Simulation summary

| Compound | Symmetry | Method | Remark | E_f [eV/atom] |
|---|---|---|---|---|
| CoRu3Sn8 | P422 | HSE06 hybrid DFT | - | -0.11 |
| Zr6AgIn | Pm-3 | TM | - | -0.15 |
| Sc3CuZn3Si2 | P-62m | HSE06 hybrid DFT | doubtful: it includes the strain energy of another functional's geometry | -0.63 |
| Hf2Ti3Mn | R-3m | HSE06 hybrid DFT | - | 0.30 |
| K2AlH5 | P4/mmm | RPA@r2SCAN | - | -0.32 |
| TaV2Ru | F-43m | optB88-vdW | doubtful: it includes the strain energy of another functional's geometry | -0.26 |
| Gd2In | P63/mmc | HSE06 hybrid DFT | doubtful: it includes the strain energy of another functional's geometry | -0.42 |
| Pt5AlGe | P4/mmm | r2SCAN meta-GGA | - | -0.60 |
| BaMg2H6 | P4/mmm | LAK | - | -0.41 |
| Cd5S4Te | I-4 | DFT-LDA | doubtful: it includes the strain energy of another functional's geometry | -0.59 |
| VCuAl2 | P4/mmm | PET-MAD-S 1.6 (machine-learned potential) | - | -0.27 |
| Hf2CAs | P63/mmc | BEEF-vdW | - | -0.97 |
| SrAlSiN3 | P21 | vdW-DF3-opt1 | doubtful: it includes the strain energy of another functional's geometry | -1.50 |
| NaCa2AsO | P4/mmm | r2SCAN+D3(BJ) | - | -1.94 |
| Pd2InHf | P4/mmm | HSE06 hybrid DFT | - | -0.81 |
| Pb2ZnO2Cl2 | C2/m | r2SCAN+rVV10 | - | -1.50 |